[r²SCAN+rVV10] Ra₃Na₄Sb₄ in Immm, no. 71, 121Sb nuclear gamma resonance (NGR) spectrum: mean isomer shift against InSb = 0.94 mm/s
[r2SCAN] AuIrSb₄ in P2₁/c, no. 14, 121Sb nuclear gamma resonance (NGR) spectrum: mean isomer shift against InSb = -0.53 mm/s
[r²SCAN+rVV10] YLa₂Sb₃ in P3̄m1, no. 164, 121Sb nuclear gamma resonance (NGR) spectrum: mean isomer shift against InSb = 1.17 mm/s
[r2SCAN] CuPd₄Ba₂Sb₃ in P4̄m2, no. 115, 121Sb nuclear gamma resonance (NGR) spectrum: mean isomer shift against InSb = 1.02 mm/s